Q: What does r²SCAN give for spinel CdIn2O4 (Fd-3m)?
A: The computed Kane energy at the minimum direct band gap is 0.00 eV.

Q: What does r2SCAN+D4 give for Bi2TeS2 (R3m)?
A: The density is 6.97 g/cm^3 and the ΔE vs. competing phases is 21 meV per atom.